First-principles data

Compound & Space group & Method & Bulk modulus in the random-phase approximation [GPa] \\
\hline
Ti3Ru4Sb2 & R3m & the RPA on the bulk modulus (on r2SCAN's orbitals) & 212 \\
YNiZn4 & P63/mmc, no. 194 & the RPA on the bulk modulus (on r2SCAN's orbitals) & 99 \\